CuFeBr2I2 in P1 by DFT-PBEsol -> volume per atom 31 A^3/atom